First-principles data

Within HSE06 hybrid DFT, the F$_{O}$-H$_{i}$ associate in monoclinic HfO$_{2}$ (O site with 4 Hf ligands, mean bond length 2.20 Å, net spin moment 1 μB when the charge is -1 and 0 μB when it is -2, metastable geometry at charge -1) (remark: it has rearranged away from the named sites; one charge is never the lowest (negative U); the host also self-traps holes; such values missed their lab check) is found to have an emission width at 0 K (hole capture at charge -2) of 0.49 eV.